Simulation summary

CsPbO(CO₃) [C2]
functional: DFT-r2SCAN
V/N: 24 Å³ per atom

Sc₃CoNi₂Bi₃ [Imm2]
functional: DFT-r2SCAN
largest atomic magnetic moment: 0.96 μB
spontaneous magnetization: 0.00 T
modulus of the electron spin polarization P(E_F): 0.0 %
energy of the lowest non-ferromagnetic order relative to the ferromagnetic state: -4 meV per magnetic atom

ScMgSi [P6̄2m]
functional: DFT-r2SCAN
B_0: 78 GPa

EuNi₂B₂C [I4/mmm]
functional: DFT-PBE
V/N: 11 Å³ per atom

ZnMo₂Re₂S₈ [Imm2]
functional: DFT-r2SCAN
V/N: 17 Å³ per atom

cubic double perovskite Ba₂YMoO₆
functional: DFT-r2SCAN
V/N: 15 Å³ per atom

Cs₂TlGaH₄ [Amm2]
functional: DD-r2SCANH with spin-orbit coupling
E_g^dir − E_g (DD-r2SCANH): 0.09 eV

Te₂Br [Pmmn]
functional: diffusion Monte Carlo on cohesion (with LDA's fixed nodes)
E_coh (DMC): 2.12 eV per atom

Ti5S8 [C2/m]
functional: DFT-PBE
formation enthalpy: -1.4 eV per atom

Rb₂CoPdCl₆ [P4/mmm]
functional: r2SCAN linear response, Monte Carlo
T_N (linear response): 556 K

ScTiVMoC4 [P3m1]
functional: DFT-r2SCAN
V/N: 10 Å³ per atom

NaReGe₄ [I4/mcm]
functional: DFT-r2SCAN
calculated bandgap: 0.0 eV

ScZrCr₄ [P3̄m1]
functional: DFT-r2SCAN
density ρ: 5.49 g/cm^3
E_compound − E_competing phases: 144 meV atom⁻¹
atomization energy per atom: 3.80 eV per atom
density of states at the Fermi energy: 0.88 per eV per atom

Na₂CaZn₃As₄ [Imm2]
functional: PBEsol, quasi-harmonic to first order
average linear thermal expansion coefficient at 300 K (PBEsol): 22.7 ×10⁻⁶ K⁻¹
mode-averaged Grüneisen parameter at 300 K calculated with the PBEsol functional: 1.53
(∂P/∂T)_V at 300 K from PBEsol: 3.02 MPa/K

Co₂P₃O₁₀ [P2₁/m]
functional: r2SCANh
calculated minimum direct energy gap: 0.92 eV
density ρ: 3.65 g/cm^3

TiAs₂SeS₄ [C2]
functional: vdW-DF-cx
magnetic moment: 0.0 μB/atom

Li₄NiCuN₂ [P6/mmm]
functional: DFT-r2SCAN
formation enthalpy: -0.3 eV per atom

Na2MnSn [P6/mmm]
functional: DFT-r2SCAN
formation enthalpy: 0.1 eV per atom

MnPd₃H [Pm3̄m], transition: Curie
functional: PBE force theorem, Monte Carlo
T_C from force-theorem J_ij: 271 K

MgIn₃ [R3̄m]
functional: DFT-PBE
density ρ: 5.98 g/cm^3
E_compound − E_competing phases: 15 meV atom⁻¹
atomization energy per atom: 2.14 eV per atom
density of states at the Fermi energy: 0.45 per eV per atom

KRuF₄ [Cmcm]
functional: r2SCAN linear response, mean field
molecular-field Néel point from a linear-response calculation: 124 K

Ra₂CdWO₆ [Fm3̄m]
functional: r2SCANh
magnetic moment: 0.0 μB/atom

LiMg₂Mn₂CrO₈ [Cm]
functional: r2SCAN+U
remark: the magnetic order is undecided
magnetic moment: 0.6 μB/atom

UFeSi2 [Immm]
functional: DFT-r2SCAN
V/N: 16 Å³ per atom